Computed values

rhombohedral K$_2$PbW$_2$O$_8$ in R$\bar{3}$m, no. 166 by r2SCAN+rVV10 (remark: doubtful: it includes the strain energy of another functional's geometry) -> formation energy per atom -2.24 eV atom⁻¹
Nb2Pt2S4TeSe3 in P1 by rev-vdW-DF2 (remark: doubtful: it relaxed to a cell whose proportions differ from the given one's by over 8%) -> formation energy per atom -0.64 eV atom⁻¹
hexagonal CoCuSn$_2$ in P$\bar{6}$m2, no. 187 by PBEsol -> formation energy per atom -0.06 eV atom⁻¹
tetragonal Mg$_2$Co$_2$Ge in P4/mbm, no. 127 by BEEF-vdW (remark: doubtful: it includes the strain energy of another functional's geometry) -> formation energy per atom -0.11 eV atom⁻¹
orthorhombic Fe$_4$Co$_4$Pt in Imm2, no. 44 by HSE06 (remark: doubtful: it includes the strain energy of another functional's geometry) -> formation energy per atom -0.12 eV atom⁻¹
monoclinic RbNa$_4$I$_5$ in C2/m, no. 12 by N12 (remark: doubtful: it includes the strain energy of another functional's geometry) -> formation energy per atom -1.22 eV atom⁻¹
rhombohedral CaGe$_2$As$_2$ in R$\bar{3}$m, no. 166, two-dimensional (2D) nanosheet, 1 layer by LDA (remark: doubtful: it includes the strain energy of another functional's geometry) -> formation energy per atom -0.32 eV atom⁻¹
trigonal Zr$_2$TaSiC$_4$ in P3m1, no. 156 by PBEsol -> formation energy per atom -0.03 eV atom⁻¹